{"compound": "tetragonal N₃Nb₄", "system": "substitutional cerium on the niobium site (CeNb) (4-fold site), doped with 25% cerium", "method": "hybrid DFT (HSE06)", "DOS within ~0.4 eV of E_F [states/eV per atom]": 0.540}
{"compound": "ordered Ni₅Al₀.₅Ga₀.₅As", "space_group": "I4/mmm, #139", "method": "DFT (r2SCAN)", "DOS within ~0.4 eV of E_F [states/eV per atom]": 0.396, "energy relative to the composition-weighted average of Ni₅GaAs and Ni₅AlAs in their P4/mmm forms [meV/atom]": 0.880}
{"compound": "AlCu₂NbRh₂Ti₂", "space_group": "Pmm2, #25", "method": "DFT (LDA)", "DOS within ~0.4 eV of E_F [states/eV per atom]": 0.804}
{"compound": "EuAl2Ge2", "space_group": "P-3m1", "method": "PBEsol+SOC", "DOS within ~0.4 eV of E_F [states/eV per atom]": 1.121, "maximum local spin moment [μ_B]": 6.468, "largest magnitude of the atomic orbital moment μ_L [μ_B]": 0.401}
{"compound": "Ga₂Pt₉Ta", "space_group": "P4/mmm, #123", "system": "neutral platinum monovacancy (VPt) (site 1 of 4), 24-atom simulation cell", "method": "DFT (r2SCAN)", "DOS within ~0.4 eV of E_F [states/eV per atom]": 0.413}
{"compound": "AlCrPt₂", "space_group": "P4/mmm, #123", "system": "substitutional gallium on the aluminum site (GaAl), doped with 25% gallium", "method": "DFT (r2SCAN)", "DOS within ~0.4 eV of E_F [states/eV per atom]": 0.464, "degree of spin polarisation around E_F [%]": 39.99, "total magnetization of the cell [μ_B]": 15.72, "maximum local spin moment [μ_B]": 3.551}
{"compound": "Ni₃Pt₂Sn₄", "space_group": "P3m1, #156", "system": "neutral tin-on-platinum antisite (SnPt) (8-fold site), 36-atom simulation cell", "method": "hybrid DFT (HSE06)", "DOS within ~0.4 eV of E_F [states/eV per atom]": 0.341}
{"compound": "Cr3Si-type NiV₃", "system": "substitutional titanium on the nickel site (Ti_Ni), sublattice concentration 1/8", "method": "vdW-DF-cx", "DOS within ~0.4 eV of E_F [states/eV per atom]": 1.244}